Task: estimate the PBEsol+DMFT result for VPd2 [Cmcm] (on the lattice of VCu2).
Answer: largest paramagnetic-state d-shell local moment at long times 0.468 μB, largest instantaneous d-shell magnetic moment 1.971 μB and quasiparticle mass enhancement 1.389